DFT results

VCrH4 [R-3m] was studied in r²SCAN, where its magnetic moment per atom equals 0.00 μB/atom.
GaAuNb₅B [Fmmm] was studied in PBE, where its magnetic moment per atom equals 0.00 μB/atom.
Within PBEsol, PdRh₃Sr₂ [R3̄m] is found to have a magnetic moment per atom of 0.00 μB/atom.
Within r²SCAN, OsYbSi₂ [Cmcm] is found to have a magnetic moment per atom of 0.00 μB/atom.
In₂FeMnO₆ [P6̄m2] was studied in r²SCAN+U, where its magnetic moment per atom equals 0.00 μB/atom.
Within r²SCANh, ZrHfSr₂O₆ [Fm3̄m] is found to have a magnetic moment per atom of 0.00 μB/atom.
Within r²SCAN, CuZn2Mn3O8 [P-1] (remark: the magnetic order is undecided) is found to have a magnetic moment per atom of 0.14 μB/atom.
Pb2ZnTeO6 [R-3] was studied in r²SCAN, where its magnetic moment per atom equals 0.00 μB/atom.
Within HSE06, YLa₂Cl₉ [P6₃] is found to have a magnetic moment per atom of 0.00 μB/atom.
Within r²SCAN+U, Cr₃AgO₈ [C2/m] is found to have a magnetic moment per atom of 0.00 μB/atom.
TaFe₂RbS₄ [Cm] was studied in r²SCAN+rVV10, where its magnetic moment per atom equals 0.00 μB/atom.
Ti₂BaAs₂O [P4/mmm] was studied in PBE, where its magnetic moment per atom equals 0.00 μB/atom.
Within r²SCAN, Al₂ZnCa₂N₄ [C2/c] is found to have a magnetic moment per atom of 0.00 μB/atom.
Within r²SCAN, ScPd₃O₄ [Pm3̄n] is found to have a magnetic moment per atom of 0.00 μB/atom.
Within r²SCAN+rVV10, Mn₂Co₂TeSe₃ [P3̄m1] (remark: the magnetic order is undecided) is found to have a magnetic moment per atom of 1.25 μB/atom.
VOClF [Ima2] was studied in r²SCAN+U, where its magnetic moment per atom equals 0.25 μB/atom.